Simulation summary

The reaction Ca(HCOO)2* → Ca vacancy + Ca(HCOO)2(g) at a top Ca atom (originally bonded to 7 F) on CaF2(111) (1.52 nm² cell) was studied in HSE06-D3(BJ)//r²SCAN+rVV10 (remark: not checked against measurements), where its desorption energy of the volatile etch product equals 5.44 eV.